DFT results

Q: What does PET-MAD-S 1.6 (machine-learned potential) give for tetragonal LiCuAl2Se4 [I-42m]?
A: The volume is 22.2 Å³/atom.